* Ca2PdCuP2 (space group P-6m2), +1% biaxial strain parallel to (0001): LDA volume 18.4 Å³/atom
* Mg5S2SeTe2 (space group C2/m): r²SCAN formation energy -1.30 eV/atom
* Co5Ag3 (space group Pmm2): MACE-MPA-0 (machine-learned potential) volume 13.7 Å³/atom
* Cu2Ir (space group Cmcm): PBEsol density of states within about 0.2 eV of the Fermi level 0.877 states/eV per atom
* rocksalt CdO, -4.5% strain applied along the [001] axis: SCAN density of states within about 0.2 eV of the Fermi level 0.062 states/eV per atom, energy relative to the unstrained cell 13.95 meV/atom, uniaxial stress, positive in tension -8.133 GPa
* ZrTe5 (space group Cmcm): revPBE0 theoretical smallest direct gap 0.531 eV; vs observed: band gap = 0.01 eV (single crystal, approximate, chemical vapour transport grown, resistivity peak at 145 K)
* Sr2CoGa2O6 (space group C2/m): PBEsol+SOC largest spin moment on one atom 2.544 μB, largest orbital moment on one atom, in size 0.153 μB
* Ba3SnO5 (space group P-43m): PBEsol volume 20.1 Å³/atom
* TiFeCo4 (space group F-43m): LDA net magnetic moment 1.13 μB/atom
* WSeS (space group C2/m), C2/m order with 65% unlike pairs: HSE06+D3 volume 19.2 Å³/atom
* TiCo7 (space group Fm-3m): PBEsol elastic constant C44 151.4 GPa, largest spin moment on one atom 1.387 μB, magnetocrystalline anisotropy (positive for an easy axis) 0.000 meV/atom, magnetocrystalline anisotropy per volume (positive for an easy axis) 0.000 MJ/m³, orbital moment of the most magnetic element 0.058 μB, Poisson's ratio (Hill average) 0.297
* Li2SnGeSe4 (space group Cm): PBEsol mean electron effective mass 0.31 m_e
* Ti2TaSn (space group P42/mmc), -1% biaxial strain parallel to (001): PBEsol volume 17.4 Å³/atom
* HfNi2Al5 (space group I4/mmm): PBEsol volume 14.2 Å³/atom
* Sb2O3 (space group R-3c): HSE06+BSE median energy of the optical transitions 5.639 eV
* NiAs-type IrSn (space group P63/mmc): r²SCAN density of states within about 0.4 eV of the Fermi level 0.404 states/eV per atom
* V6O (space group P-31m), on the lattice of Fe6O: r²SCAN density of states within about 0.2 eV of the Fermi level 1.278 states/eV per atom
* Ce2Ru2Al2C (space group C2/m), -1.5% strain applied along the [100] axis: r²SCAN (remark: doubtful: the run may have ended in a false, metastable or unconverged electronic or spin state) net magnetic moment 0.24 μB/atom
* antifluorite K2ReCl6: r²SCAN (remark: not the ground state) lattice constant a 9.848 Å, density 3.318 g/cm³, mean distance to the nearest neighbour 2.613 Å; vs observed: a = 9.861 Å (K2PtCl6 type), density = 3.34 g/cm³
* CrPt6Cu (space group Fm-3m): r²SCAN net magnetic moment 0.37 μB/atom
* Zr3TaGe2 (space group P-3m1): HSE06 theoretical band gap 0.00 eV
* Au3B2 (space group Imma): r²SCAN volume 14.4 Å³/atom
* C7H6ClNO4S (space group P-1), -1.5% strain applied along the [001] axis: r²SCAN+D3(BJ) uniaxial stress, positive in tension -0.188 GPa
* tetragonal zircon BiVO4 (space group I41/amd), +2.4% biaxial strain in the (001) plane: PBEsol mean electron effective mass 1.32 m_e